Simulation summary

- monoclinic MnV2O6: DFT-LDA magnetic moment 0.56 μB/atom